cubic TcCsF6 in Fm-3m was studied in rSCAN, where its DOS within ~0.2 eV of E_F equals 2.088 states/eV per atom. Within PBEsol, hexagonal PtTiGe in P-62m is found to have a formation energy from the elements of -0.8 eV atom⁻¹.